{"compound": "amorphous HfO2 surface with an OH density of 6.7 nm⁻²", "system": "dicarbonyl(cyclopentadienyl)cobalt adsorbed, 1.19 nm² supercell", "method": "ωB97M-V//r2SCAN+rVV10", "remark": "not checked against measurements; one patch of a glass that a learned potential made", "non-dissociative adsorption energy (negative if bound) [eV]": -1.01}
{"compound": "pristine (100) surface of TiN", "system": "tricarbonyl(trimethylenemethane)ruthenium adsorbed on a full inhibitor layer of 1,3-diisopropylimidazol-2-ylidene (bound by IiPr → C9H15N2* + ½ H2; 1.7 per nm²), less one molecule per cell,, 1.78 nm² supercell", "method": "rev-vdW-DF2//r2SCAN+rVV10", "remark": "not checked against measurements", "non-dissociative adsorption energy (negative if bound) [eV]": -0.98}